Compound & Space group & Functional & Result & experimental value \\
\hline
CaIr3LaLi & No. 160 & r2SCAN & formation enthalpy -0.5 eV/atom & - \\
cesium dibromochloride & No. 160 & r2SCAN+rVV10 & theoretical energy gap 2.4 eV & - \\
CaLa4N4O & No. 160 & r2SCAN+rVV10 & average volume per atom 18 A^3/atom & - \\
K2BeSiO4 & I-4 & r2SCAN & average volume per atom 12 A^3/atom & - \\
Sc2MoB6 & P6/mmm & PBEsol & average volume per atom 9 A^3/atom & - \\
CeThPt2Sn2 & P-4m2 & r2SCAN & average volume per atom 26 A^3/atom & - \\
AsRuTe & No. 14 & r2SCAN & ρ 8.44 g cm⁻³; formation energy with respect to competing phases 136 meV atom⁻¹; E_coh per atom 4.15 eV/atom & density = 8.58 g/cm³ (arsenopyrite type, 298 K, X-ray density) \\
Na2Se3Sn & No. 9 & r2SCAN+rVV10 & maximum electromechanical coupling coefficient k_t² 4.3 %; e33,max 0.31 C/m²; maximum effective transverse piezoelectric coefficient e31,f 0.35 C/m²; largest ratio of the squared effective piezoelectric coefficient e31,f to the absolute permittivity 1.7 GPa; hydrostatic piezoelectric charge coefficient 13.5 pC/N; largest squared coupling factor of the thickness-shear mode 11.7 % & - \\